Calculated properties

crystal, symmetry, case, method, remark, result
AP-stacked bilayer ZrSe2 along the sliding path from AbC AcB to AbC BaC, -, "at -4% biaxial strain, sites lettered from the bottom, anions in capitals", rev-vdW-DF2, "not checked against measurements; rough, as the gap is nearly or fully closed", change in electrostatic potential difference across the slab (vacuum above minus vacuum below) -44.9 mV; switchable P_2D (half the absolute change in vertical dipole per area) 0.199 pC/m
(11-20) slab in vacuum with 6 cation layers cleaved from bulk wurtzite ZnO (space group P6_3mc), -, bare, r2SCAN+rVV10, not checked against measurements, ratio of mid-film to bulk polar displacement along the bulk polar direction 103 %; magnitude of the in-plane cation–anion polar displacement at the film center 0.643 Å; magnitude of the relative cation–anion displacement along the surface normal in the middle of the slab 0.000 Å
O-site vacancy in the amorphous phase of In2O3, -, 180-atom sample no. 5, r²SCAN, a learned potential made the glass; not checked against measurements; the RPA puts such levels lower in energy, "Ec − E(+2/0), lowest-energy site for each charge state -0.83 eV"
"Mo(110), with half a layer of O in threefold hollows (2×1)", -, "surface Mo atom (bonded to O, H and 10 Mo; 1.1 Å below the adsorbate-free surface's top heavy atom) beside intact adsorbed B2H6, coverage 0.89 per nm²", PBEsol ΔSCF on r2SCAN+rVV10 geometries, "its lab check passed, but had no case like this; at best metastable, as a reacted form is lower", molybdenum 3d5/2 electron binding energy below the Fermi level after calibration against a single experimental peak 228.01 eV; Mo 3d5/2 core-level shift with respect to the substrate line 0.11 eV
single F-for-O substitution in amorphous-phase InGaZnO4, -, "at an O site originally bonded to Ga at 1.90 Å, Zn at 2.13 Å, In at 2.18 Å, In at 2.25 Å", HSE, a learned potential made the glass; not checked against measurements; one site in one model, "incorporation energy of ½F2 into the O vacancy (initial charge 0, final charge +1, Fermi energy at the CBM, negative if exothermic) -4.48 eV; incorporation energy of ½F2 into the O vacancy (initial charge +2, final charge +1, Fermi energy at the CBM, negative if exothermic) -4.59 eV"
"H2S adsorbed on bare WC(0001), ending in W", -, "coverage 1.14 per nm², intact", r2SCAN+rVV10, "this method missed its lab check; at best metastable, as a reacted form is lower in r2SCAN+rVV10", "adsorption energy, negative when adsorption is favourable -1.28 eV"
amorphous SiO2 with 4.1 OH per nm², -, "reaction O-H* + Ti(NMe2)4 → O-Ti(NMe2)3* + HNMe2 (Ti(NMe2)4 = tetrakis(dimethylamido)titanium) at a full inhibitor layer of bis(dimethylamino)dimethylsilane (bound by SiMe2(NMe2)2 + H* → SiC4H12N* + C2H7N; 2.1 per nm²), less one molecule per cell,, 1.45 nm² cell", ωB97M-V//r2SCAN+rVV10, not checked against measurements; one patch of a glass that a learned potential made; the reference layer relaxed to a lower form; the slab has a lower form, "saddle-point energy relative to the isolated reactants -0.74 eV; activation barrier from the adsorbed state 0.11 eV; ETS(inhibited) − ETS(uninhibited), each at its best site 0.60 eV; ΔEr for forming the adsorbed products from the non-interacting reactants -1.70 eV; reaction energy from the separated reactants to the separated products -1.37 eV"
lithium–tungsten neutral-atom pair in isolation, -, "lowest electronic state found, head-on collision, by centre-of-mass energy", scalar-relativistic r2SCAN, not checked against measurements, distance of closest approach at 300 eV 0.533 Å; distance of closest approach at 1000 eV 0.3487 Å; distance of closest approach at 3000 eV 0.219 Å
gaseous RhClBr⁻, -, "triplet, anion of: bromochlororhodium", ωB97X-D3(BJ), -, Hirshfeld partial charge on rhodium -0.02 e; Hirshfeld partial charge on chlorine -0.49 e; Hirshfeld partial charge on bromine -0.49 e; Hirshfeld spin density on Rh 1.81; Hirshfeld spin density on Cl 0.09; Hirshfeld spin density on Br 0.09
sapphire (Al2O3), -, "native oxygen interstitial (O_i), charge +2, spin 1, about C1 symmetry, nucleus: O with 4 Al at 1.83 to 2.04 Å, 4.7 Å from the atom with the most spin", DD-PBE0 on HSE06 geometries, "a lower, rearranged state exists; the ground state is unsure", isotropic hyperfine parameter a for ¹⁷O -3.21 MHz; b(¹⁷O) in A∥ = a + 2b -3.79 MHz; ¹⁷O quadrupolar coupling constant CQ 2.28 MHz; net unpaired spin inside the atomic Voronoi polyhedron 0.040 electrons
B in place of one Si atom 3.8 Å below the Co/Si-terminated CoSi2(110) surface, -, -, r2SCAN+rVV10 on rescaled rev-vdW-DF2 geometries, the same calculation in rev-vdW-DF2 missed its lab check on pure metals, "reaction energy of B-for-Si substitution by BH3 gas, with 3/2 H2(g) and solid Si as by-products 0.49 eV"
Ca-substituted m-phase HfO2 (P21/c) with a Ca cation fraction of 6.25% and a compensating O-vacancy fraction of 3.12%, -, "stress-free, one quasi-random Hf30Ca2O62 cell", GGA-PBEsol, -, "mean static dielectric constant at fixed strain 17.8; lowest eigenvalue of the clamped static dielectric tensor 15.2; median principal value of the static relative permittivity tensor, constant strain 18.5; largest principal low-frequency dielectric constant, clamped (fixed strain) 19.8"
gas-phase reaction HfCl4 + Si(OSiH3)3 → HfCl3 + SiCl(OSiH3)3, -, "second reactant: a molecular model of an E′ centre, which is a threefold Si with an unpaired electron; surface modeled: silica", transition-state theory with Eckart tunneling on ωB97M-V//ωB97X-D3(BJ), "not checked against measurements; another of the model's groups binds in the highest saddle, which may lie too low; overstated, as the saddle lies below the reactants; strong spin-orbit coupling is left out", log10(k∞/cm³ molecule⁻¹ s⁻¹) at 100 °C -14.0; log10(k∞/cm³ molecule⁻¹ s⁻¹) at 200 °C -14.5; log10(k∞/cm³ molecule⁻¹ s⁻¹) at 300 °C -14.7; log10(k∞/cm³ molecule⁻¹ s⁻¹) at 400 °C -14.9
amorphous indium gallium zinc oxide (In:Ga:Zn = 3:2:1 in atomic ratio) with interstitial hydrogen, -, 174-atom sample no. 5, r2SCAN + transition-state theory, a learned potential made the glass; not checked against measurements, H/D isotope effect on diffusivity (DH/DD) at 100 °C 2.5; H/D isotope effect on diffusivity (DH/DD) at 200 °C 2.1; H/D isotope effect on diffusivity (DH/DD) at 300 °C 1.9; H/D isotope effect on diffusivity (DH/DD) at 400 °C 1.8
the gas-phase reaction GaH2(tBu) → GaH3 + Me2C=CH2, -, -, transition-state theory on PBE0-D3(BJ), not checked against measurements, log10 k_uni (s⁻¹) in the high-pressure limit at 200 °C -2.5; log10 k_uni (s⁻¹) in the high-pressure limit at 300 °C 0.1; log10 k_uni (s⁻¹) in the high-pressure limit at 400 °C 1.9
α-SnO, P4/nmm, interstitial Na, HSE06 + a hydrogenic model with r2SCAN's band mass, an unsure finite-size correction; a lower state may be missing; this method missed its lab check, (+/0) donor level above the valence band 0.33 eV; donor ionization energy (+/0) 0.01 eV
(2×1) phase of H-covered Si(001), -, "band of the symmetric B-H stretch of BH2 bonded to two Ge (one mode per cell) at the reacting site after the step BH3(g) + H* → BH2* + H2(g) (at a surface Ge atom next to Ge), 2.4 nm² cell", rev-vdW-DF2, the product may have lower forms, harmonic vibrational frequency 2447 cm^-1
organosilicate glass (SiCOH) with two methyl groups to three Si (modelled as Si27C18O45H54), -, "reaction Si-CH3 + H2S → Si-SH + CH4 of one molecule with one Si-CH3 bond, at one 1.84 Å bond picked as typical, with the attacked Si bonded to 3 O and 1 C, and the leaving C to 3 H and 1 Si at angles of 111°, 111° and 111° to the bond", rev-vdW-DF2 on r2SCAN+rVV10 geometries, not checked against measurements; the glass is a bond-switching model, E(pre-reaction complex) − E(empty glass) − E(free molecule) -0.04 eV
ε-TaN(10-11) surface reaction Ta(CH3O)3N(ad) + H(ad) → Ta(CH3O)2N(ad) + CH3OH(ad) (N termination), -, -, rev-vdW-DF2, "the saddle is only one stage's, and another may be higher; DFT didn't follow the whole path", length of the breaking Ta-O bond in the transition state 2.22 Å; r(O···H) of the newly forming bond in the transition structure 1.25 Å; magnitude of the imaginary frequency at the transition state in the rigid-slab approximation 1239 cm^-1; total net Bader charge of the adsorbed species in the TS geometry -0.67 e; zero-point energy correction to the forward activation energy -0.08 eV
monoclinic Ga2O3, -, "gallium monovacancy (V_Ga), on the Ga site with 4 O neighbours at a mean 1.84 Å, net spin 1 μB at charge 0 and 2 μB at charge -1, in a metastable form at charge 0", DD-r2SCAN, one charge is never the lowest (negative U); may be a broken-symmetry spin state, acceptor ionization energy (0/-) 1.89 eV; (0/-) acceptor level below the conduction band 3.65 eV
the reaction TiBr4(g) + 8 SiH3Cl(g) → TiSi2(s) + 2 SiBr2(g) + 4 SiCl2(g) + 12 H2(g), -, -, ωB97M(2) with measured sublimation enthalpies and rev-vdW-DF2's formation energy of the solid, the same calculation in ωB97M-V missed its lab check, reaction enthalpy at 298 K 8.06 eV
B-doped wurtzite GaN with B on 8.33% of cation sites, -, "stress-free, one quasi-random Ga44B4N48 cell, lowest unconstrained path found for polarization reversal in 48 formula units", HSE06 on r2SCAN+rVV10 geometries, -, calculated band-gap energy (at the transition state) 3.29 eV
the reaction Ru(acac)3(g) + Al(CH3)3(g) + 1/2 H2(g) → RuAl(s) + Hacac(g) + 1/2 CH3CHCHC(CH3)O(g) + 3/2 CH3CCC(CH3)O(g) + 3/2 HCHO(g) + 3/2 CH4(g) + 1/2 H2O(g), -, "Hacac: acetylacetone (enol), acac: acetylacetonate", r2SCAN+rVV10//rev-vdW-DF2, "this method missed its lab check, putting depositions too far uphill", "reaction energy from total electronic energies 2.94 eV; Gibbs reaction energy at 200 °C, all gases at 1 bar each -0.39 eV; Gibbs reaction energy at 300 °C, all gases at 1 bar each -1.04 eV; Gibbs reaction energy at 400 °C, all gases at 1 bar each -1.68 eV"
amorphous In-Ga-Zn-O (In:Ga:Zn = 10:1:1), -, "In atom (bonded to 6 O; to 5 O without the defect; 2.58 Å from the defect) at interstitial H (charge +1; as a hydroxyl; nearest metals In at 2.5 Å, In at 2.6 Å, In at 2.6 Å, In at 2.9 Å and In at 3.1 Å)", HSE06 on r2SCAN geometries, "such values missed their lab check, which had only other elements; a learned potential made the glass", C_Q(¹¹⁵In) 179 MHz